Relaxed structures from a DFT study of the Ga vacancy at the Ga core of the Lomer edge dislocation in GaAs (F-43m)

They can include metastable forms and reference structures, such as a clean host or a free molecule. Learned potentials proposed many of the starting structures, and made any amorphous part.

The defect in the dipole's cell (As280Ga279, charge -1), relaxed in r2SCAN:
559
Lattice="19.9079 -20.1493 -2.0116 19.9108 20.1493 1.9971 0 0 16.0337" pbc="T T T"
Ga 1.494 -0.824 -0.064
Ga 19.944 -18.021 -0.014
As 22.033 -16.575 -0.014
As 18.065 -16.529 -0.014
Ga 20.435 -12.271 -0.015
Ga 24.427 -12.295 -0.013
Ga 16.551 -12.173 -0.022
Ga 12.623 -11.982 -0.008
As 26.505 -10.888 -0.01
As 18.527 -10.77 -0.012
As 22.445 -10.824 -0.012
As 10.606 -10.671 -0.006
As 14.642 -10.698 -0.015
Ga 8.608 -6.66 -0.005
Ga 12.588 -6.678 -0.005
Ga 16.487 -6.57 -0.007
Ga 20.358 -6.483 -0.008
Ga 24.368 -6.474 -0.01
Ga 28.462 -6.378 -0.01
Ga 32.577 -6.377 -0.01
As 10.603 -5.362 -0.005
As 6.704 -5.199 -0.011
As 14.493 -5.227 -0.005
As 18.345 -5.042 -0.007
As 22.307 -5.032 -0.008
As 26.346 -4.977 -0.01
As 34.679 -4.979 -0.011
As 30.516 -4.854 -0.011
Ga 9.381 -1.228 -0.004
Ga 11.818 -1.232 -0.003
Ga 5.511 -0.798 -0.014
Ga 15.665 -0.818 -0.005
Ga 19.682 -0.742 -0.006
Ga 23.719 -0.698 -0.008
Ga 37.316 -0.715 -0.029
Ga 27.811 -0.62 -0.01
Ga 33.226 -0.624 -0.014
As 19.537 -19.408 1.995
Ga 22.253 -15.159 1.993
Ga 18.285 -15.111 1.995
As 20.322 -13.687 1.994
As 24.339 -13.745 1.993
As 16.47 -13.531 1.997
Ga 14.627 -9.354 1.997
Ga 18.522 -9.376 1.996
Ga 22.445 -9.38 1.994
Ga 26.494 -9.398 1.994
Ga 30.524 -9.396 1.994
Ga 10.602 -9.326 1.999
As 8.591 -8.006 1.999
As 12.623 -8.028 1.997
As 16.571 -7.943 1.997
As 20.461 -7.91 1.996
As 24.453 -7.935 1.994
As 28.503 -7.876 1.993
Ga 10.605 -4.027 1.999
Ga 14.376 -3.862 1.998
Ga 6.823 -3.846 2
Ga 18.15 -3.627 1.997
Ga 22.12 -3.599 1.996
Ga 26.213 -3.521 1.994
Ga 34.825 -3.523 1.992
Ga 30.524 -3.362 1.993
As 8.781 -2.509 1.999
As 12.429 -2.511 2.001
As 5.099 -2.2 1.995
As 16.101 -2.213 1.998
As 20.039 -2.149 1.997
As 24.048 -2.119 1.996
As 36.978 -2.121 1.989
As 28.214 -2.023 1.995
As 32.818 -2.026 1.992
Ga 8.164 1.909 1.997
Ga 13.036 1.916 1.999
Ga 4.035 2.071 1.973
Ga 17.171 2.101 1.998
Ga 21.183 2.149 1.997
Ga 25.119 2.209 1.997
Ga 35.912 2.194 1.986
Ga 28.782 2.684 1.994
Ga 32.248 2.682 1.994
As 10.611 3.11 2.001
As 6.227 3.468 1.996
As 14.985 3.468 1.999
As 19.09 3.587 1.999
As 23.059 3.641 1.998
As 26.76 3.937 1.996
As 34.273 3.927 1.992
As 30.514 4.282 1.995
Ga 8.605 7.724 2.006
Ga 12.632 7.724 2.002
Ga 16.705 7.871 2
Ga 20.694 7.909 1.998
Ga 24.584 8.017 1.995
Ga 28.496 8.18 1.993
As 10.616 9.25 2.004
As 14.625 9.269 2
As 18.681 9.344 1.998
As 22.6 9.408 1.995
As 26.488 9.485 1.993
Ga 24.601 13.638 1.977
Ga 16.749 13.675 2.006
Ga 20.759 13.698 1.997
As 18.791 15.112 2.009
As 22.743 15.181 1.954
Ga 19.943 -18.018 4.001
As 22.033 -16.573 4
As 18.064 -16.526 4.002
Ga 20.434 -12.271 4.004
Ga 24.427 -12.295 4
Ga 16.549 -12.171 4.016
Ga 12.62 -11.98 4.007
As 26.505 -10.887 3.997
As 18.526 -10.769 4.004
As 22.445 -10.824 4
As 10.604 -10.668 4.007
As 14.64 -10.697 4.009
Ga 8.617 -6.664 4.006
Ga 12.592 -6.68 4.001
Ga 16.489 -6.57 4.001
Ga 20.358 -6.483 4
Ga 24.369 -6.474 3.999
Ga 28.462 -6.379 3.998
Ga 32.577 -6.378 3.997
As 10.608 -5.364 4.003
As 6.712 -5.21 4.006
As 14.495 -5.226 4.002
As 18.346 -5.042 4.001
As 22.308 -5.032 4
As 26.347 -4.977 3.998
As 34.683 -4.976 3.997
As 30.517 -4.855 3.998
Ga 9.384 -1.232 4.003
Ga 11.82 -1.233 4.005
Ga 5.527 -0.82 4.007
Ga 15.666 -0.819 4.002
Ga 1.524 -0.745 4.01
Ga 19.681 -0.742 4.002
Ga 23.718 -0.698 4
Ga 37.312 -0.708 3.995
Ga 27.81 -0.621 3.999
Ga 33.223 -0.623 3.997
As 7.732 0.531 4.005
As 13.472 0.533 4.003
As 3.658 0.701 4.007
As 17.545 0.696 4.002
As 21.576 0.746 4.001
As 25.612 0.819 4.001
As 35.417 0.813 3.995
As 29.27 1.346 3.999
As 31.758 1.344 3.998
Ga 10.613 4.635 4.004
Ga 6.395 4.899 4.004
Ga 14.824 4.913 4.004
Ga 18.878 5.013 4.003
Ga 22.842 5.06 4.002
Ga 26.668 5.312 4
Ga 34.361 5.301 3.997
Ga 30.511 5.585 3.999
As 8.576 6.214 4.005
As 12.646 6.216 4.004
As 16.789 6.415 4.004
As 20.806 6.483 4.003
As 24.655 6.64 4.001
As 28.501 6.849 4.001
As 32.525 6.838 3.997
Ga 14.635 10.754 4.007
Ga 18.68 10.79 4.003
Ga 22.6 10.804 4
Ga 26.49 10.84 3.993
As 16.663 12.215 4.008
As 12.624 12.276 4.005
As 20.661 12.262 4
As 24.54 12.25 3.986
Ga 18.999 16.547 4.004
Ga 22.959 16.535 3.996
As 21.07 18.003 4.006
As 19.54 -19.415 5.995
Ga 18.314 -15.16 6.038
Ga 22.258 -15.17 6.018
As 20.327 -13.697 6.011
As 24.345 -13.746 6.002
As 16.494 -13.562 6.025
Ga 18.524 -9.372 6.008
Ga 22.447 -9.378 6.005
Ga 26.495 -9.399 6.002
Ga 30.522 -9.399 5.999
Ga 10.6 -9.324 6.012
Ga 14.622 -9.342 6.01
As 8.589 -8.004 6.013
As 12.617 -8.02 6.009
As 16.571 -7.94 6.007
As 20.463 -7.907 6.005
As 24.455 -7.935 6.003
As 28.504 -7.876 6.002
Ga 10.605 -4.027 6.006
Ga 14.376 -3.862 6.006
Ga 6.825 -3.846 6.012
Ga 18.15 -3.627 6.005
Ga 22.121 -3.599 6.004
Ga 26.213 -3.521 6.003
Ga 34.825 -3.523 6.002
Ga 30.524 -3.362 6.002
As 8.781 -2.508 6.008
As 12.429 -2.51 6.009
As 5.1 -2.199 6.019
As 16.101 -2.213 6.006
As 20.039 -2.149 6.006
As 24.048 -2.118 6.004
As 36.978 -2.12 6.002
As 28.214 -2.023 6.003
As 32.818 -2.025 6.002
Ga 8.164 1.91 6.013
Ga 13.036 1.916 6.008
Ga 4.035 2.074 6.038
Ga 17.171 2.101 6.006
Ga 21.183 2.148 6.006
Ga 25.119 2.209 6.005
Ga 35.912 2.195 6.003
Ga 28.782 2.684 6.004
Ga 32.248 2.682 6.002
As 10.611 3.11 6.008
As 6.227 3.469 6.013
As 14.985 3.468 6.008
As 19.09 3.587 6.007
As 23.059 3.641 6.006
As 26.759 3.938 6.004
As 34.273 3.928 6.001
As 30.514 4.282 6.003
Ga 8.604 7.723 6.004
Ga 12.63 7.72 6.007
Ga 16.706 7.87 6.008
Ga 20.696 7.909 6.007
Ga 24.586 8.019 6.006
Ga 28.491 8.189 6.005
As 10.615 9.249 6.006
As 14.623 9.263 6.008
As 18.683 9.343 6.009
As 22.603 9.409 6.007
As 26.483 9.497 6.006
Ga 24.627 13.601 6.007
Ga 16.753 13.678 6.009
Ga 20.76 13.681 6.008
As 18.805 15.12 6.009
As 22.77 15.124 6.008
As 18.131 -16.616 8.048
As 22.063 -16.605 8.007
Ga 20.437 -12.271 8.013
Ga 24.431 -12.298 8.01
Ga 16.548 -12.164 8.016
Ga 12.623 -11.98 8.014
As 26.508 -10.887 8.006
As 18.529 -10.767 8.011
As 22.449 -10.825 8.008
As 10.606 -10.67 8.015
As 14.638 -10.692 8.013
Ga 8.608 -6.66 8.018
Ga 12.586 -6.673 8.013
Ga 16.488 -6.568 8.01
Ga 20.358 -6.481 8.009
Ga 24.369 -6.474 8.007
Ga 28.462 -6.378 8.006
Ga 32.576 -6.378 8.004
As 10.599 -5.358 8.013
As 6.703 -5.199 8.023
As 14.494 -5.225 8.011
As 18.345 -5.04 8.01
As 22.308 -5.031 8.009
As 26.347 -4.977 8.007
As 34.678 -4.979 8.005
As 30.516 -4.855 8.007
Ga 9.382 -1.227 8.012
Ga 11.818 -1.233 8.013
Ga 5.512 -0.797 8.028
Ga 15.665 -0.818 8.01
Ga 19.682 -0.742 8.01
Ga 23.719 -0.698 8.009
Ga 37.315 -0.713 8.018
Ga 27.811 -0.621 8.008
Ga 33.226 -0.624 8.008
As 7.735 0.539 8.02
As 13.472 0.532 8.012
As 17.546 0.696 8.01
As 21.577 0.746 8.01
As 25.613 0.819 8.009
As 35.419 0.808 8.006
As 29.273 1.346 8.007
As 31.76 1.342 8.006
Ga 10.623 4.641 8.01
Ga 6.423 4.926 8.005
Ga 14.828 4.913 8.012
Ga 18.88 5.012 8.011
Ga 22.844 5.059 8.011
Ga 26.672 5.311 8.01
Ga 34.37 5.293 8.011
Ga 30.516 5.582 8.008
As 8.595 6.23 8.005
As 12.653 6.219 8.012
As 16.792 6.415 8.013
As 20.808 6.483 8.012
As 24.658 6.638 8.01
As 28.506 6.847 8.008
As 32.533 6.832 8.008
Ga 14.635 10.754 8.011
Ga 18.68 10.79 8.014
Ga 22.599 10.805 8.013
Ga 26.489 10.842 8.019
As 16.664 12.216 8.011
As 12.623 12.274 8.012
As 20.661 12.263 8.017
As 24.538 12.252 8.028
Ga 19 16.548 8.014
Ga 22.96 16.537 8.021
As 21.071 18.005 8.011
Ga 20.023 -18.159 8.079
Ga 1.494 -0.811 8.082
As 3.639 0.714 8.058
As 19.805 -19.768 10.004
Ga 22.259 -15.185 10.01
Ga 18.308 -15.145 10.013
As 24.346 -13.753 10.01
As 20.333 -13.699 10.011
As 16.489 -13.554 10.015
Ga 18.524 -9.37 10.014
Ga 22.448 -9.378 10.011
Ga 26.497 -9.398 10.011
Ga 30.525 -9.397 10.01
Ga 10.601 -9.325 10.019
Ga 14.622 -9.341 10.016
As 8.589 -8.006 10.02
As 12.616 -8.018 10.017
As 16.571 -7.938 10.015
As 20.463 -7.907 10.013
As 24.456 -7.935 10.011
As 28.505 -7.875 10.011
Ga 10.592 -4.023 10.017
Ga 14.373 -3.861 10.014
Ga 6.805 -3.829 10.027
Ga 18.148 -3.625 10.014
Ga 22.12 -3.598 10.013
Ga 26.213 -3.52 10.011
Ga 34.825 -3.522 10.008
Ga 30.524 -3.359 10.011
As 8.77 -2.496 10.02
As 12.423 -2.514 10.016
As 5.088 -2.164 10.046
As 16.098 -2.212 10.015
As 20.038 -2.149 10.014
As 24.048 -2.118 10.013
As 36.968 -2.145 10.008
As 28.214 -2.024 10.011
As 32.816 -2.028 10.01
Ga 8.2 1.928 10.019
Ga 13.041 1.919 10.016
Ga 17.174 2.101 10.015
Ga 21.186 2.148 10.014
Ga 25.123 2.208 10.014
Ga 35.936 2.178 10.02
Ga 28.79 2.683 10.013
Ga 32.261 2.677 10.011
As 10.63 3.118 10.014
As 6.29 3.507 10.005
As 14.99 3.469 10.017
As 19.093 3.586 10.016
As 23.062 3.641 10.015
As 26.766 3.935 10.013
As 34.293 3.915 10.013
As 30.526 4.278 10.011
Ga 8.608 7.726 10.015
Ga 12.634 7.724 10.017
Ga 16.707 7.871 10.017
Ga 20.695 7.908 10.016
Ga 24.584 8.017 10.015
Ga 28.496 8.181 10.014
As 10.618 9.251 10.016
As 14.627 9.269 10.018
As 18.682 9.344 10.018
As 22.6 9.408 10.017
As 26.488 9.485 10.017
Ga 24.601 13.64 10.038
Ga 16.75 13.677 10.013
Ga 20.759 13.699 10.02
As 18.793 15.115 10.01
Ga 4.14 2.109 10.091
As 22.741 15.186 10.064
Ga 20.031 -18.165 11.942
As 18.136 -16.622 11.973
As 22.065 -16.607 12.011
Ga 20.438 -12.271 12.01
Ga 24.431 -12.298 12.011
Ga 16.548 -12.165 12.014
Ga 12.623 -11.981 12.02
As 26.508 -10.887 12.015
As 18.529 -10.768 12.015
As 22.449 -10.825 12.014
As 10.606 -10.671 12.021
As 14.639 -10.693 12.017
Ga 8.609 -6.661 12.023
Ga 12.585 -6.672 12.02
Ga 16.487 -6.566 12.018
Ga 20.358 -6.481 12.016
Ga 24.369 -6.473 12.015
Ga 28.463 -6.378 12.015
Ga 32.581 -6.375 12.015
As 10.598 -5.357 12.021
As 6.702 -5.202 12.023
As 14.493 -5.223 12.02
As 18.345 -5.04 12.018
As 22.308 -5.031 12.017
As 26.347 -4.977 12.015
As 34.682 -4.976 12.014
As 30.517 -4.855 12.015
Ga 9.389 -1.223 12.022
Ga 11.824 -1.239 12.022
Ga 15.666 -0.818 12.019
Ga 5.495 -0.699 12.025
Ga 19.682 -0.742 12.019
Ga 23.72 -0.698 12.017
Ga 37.398 -0.735 12.011
Ga 27.813 -0.621 12.016
Ga 33.248 -0.629 12.013
As 13.473 0.532 12.021
As 7.766 0.558 12.022
As 17.547 0.695 12.019
As 21.578 0.745 12.018
As 3.605 0.764 12.021
As 25.615 0.818 12.018
As 35.469 0.776 12.012
As 29.282 1.341 12.015
As 31.775 1.337 12.015
Ga 10.628 4.643 12.021
Ga 6.431 4.924 12.022
Ga 14.831 4.914 12.021
Ga 18.88 5.012 12.02
Ga 22.843 5.058 12.019
Ga 26.671 5.31 12.017
Ga 34.371 5.292 12.013
Ga 30.519 5.579 12.015
As 8.6 6.232 12.022
As 12.656 6.222 12.022
As 16.793 6.416 12.021
As 20.808 6.483 12.02
As 24.657 6.637 12.018
As 28.509 6.841 12.017
As 32.534 6.831 12.014
Ga 14.64 10.762 12.023
Ga 18.679 10.797 12.02
Ga 22.591 10.809 12.021
Ga 26.49 10.837 12.02
As 16.667 12.227 12.026
As 24.539 12.244 12.025
As 12.625 12.277 12.022
As 20.655 12.27 12.024
Ga 19.044 16.581 11.985
Ga 22.88 16.673 12.079
As 20.957 18.159 12.186
As 19.543 -19.421 14.025
Ga 18.317 -15.164 13.985
Ga 22.258 -15.172 14.003
As 20.328 -13.698 14.011
As 24.345 -13.748 14.017
As 16.496 -13.565 14.003
Ga 18.523 -9.371 14.018
Ga 22.447 -9.378 14.017
Ga 26.495 -9.398 14.019
Ga 30.524 -9.397 14.02
Ga 10.601 -9.325 14.024
Ga 14.621 -9.342 14.02
As 8.589 -8.006 14.026
As 12.617 -8.02 14.022
As 16.571 -7.939 14.021
As 20.463 -7.907 14.02
As 24.455 -7.935 14.019
As 28.504 -7.875 14.019
Ga 10.591 -4.025 14.026
Ga 14.373 -3.861 14.025
Ga 6.802 -3.828 14.02
Ga 18.148 -3.626 14.023
Ga 22.12 -3.598 14.021
Ga 26.212 -3.52 14.02
Ga 34.827 -3.521 14.02
Ga 30.525 -3.359 14.018
As 8.77 -2.499 14.022
As 12.422 -2.515 14.03
As 5.085 -2.166 14.002
As 16.098 -2.212 14.024
As 20.037 -2.149 14.023
As 24.048 -2.118 14.022
As 36.971 -2.146 14.015
As 28.214 -2.024 14.02
As 32.817 -2.028 14.018
Ga 8.201 1.928 14.025
Ga 13.041 1.919 14.025
Ga 4.141 2.106 13.956
Ga 17.174 2.101 14.023
Ga 21.185 2.148 14.022
Ga 25.123 2.208 14.022
Ga 35.937 2.176 14.003
Ga 28.791 2.682 14.017
Ga 32.262 2.676 14.018
As 10.63 3.119 14.029
As 6.29 3.506 14.038
As 14.99 3.469 14.025
As 19.093 3.587 14.024
As 23.062 3.64 14.023
As 26.766 3.934 14.02
As 34.295 3.913 14.014
As 30.527 4.276 14.018
Ga 8.608 7.726 14.028
Ga 12.635 7.725 14.027
Ga 16.707 7.873 14.025
Ga 20.693 7.91 14.024
Ga 24.583 8.017 14.022
Ga 28.496 8.18 14.02
As 10.618 9.252 14.028
As 14.627 9.27 14.026
As 18.682 9.347 14.025
As 22.599 9.408 14.023
As 26.488 9.484 14.022
Ga 24.604 13.631 14.023
Ga 16.773 13.702 14.026
Ga 20.738 13.715 14.024
As 18.797 15.163 14.026
As 22.743 15.166 14.025
As 20.956 18.15 15.86
As 7.735 0.539 16.023
As 13.472 0.532 16.028
As 3.638 0.711 15.987
As 17.546 0.696 16.027
As 21.577 0.746 16.027
As 25.613 0.819 16.027
As 35.42 0.807 16.017
As 29.273 1.346 16.024
As 31.761 1.342 16.024
Ga 10.624 4.641 16.034
Ga 6.423 4.925 16.038
Ga 14.829 4.914 16.029
Ga 18.879 5.013 16.028
Ga 22.843 5.059 16.027
Ga 26.671 5.31 16.023
Ga 34.372 5.291 16.015
Ga 30.519 5.578 16.022
As 8.595 6.23 16.038
As 12.654 6.221 16.031
As 16.792 6.416 16.029
As 20.807 6.483 16.028
As 24.657 6.637 16.025
As 28.508 6.842 16.023
As 32.535 6.83 16.019
Ga 14.64 10.762 16.029
Ga 18.679 10.797 16.03
Ga 22.592 10.809 16.025
Ga 26.491 10.837 16.024
As 16.667 12.227 16.026
As 24.54 12.244 16.021
As 12.624 12.277 16.031
As 20.655 12.27 16.024
Ga 22.877 16.668 15.976
Ga 19.047 16.578 16.071
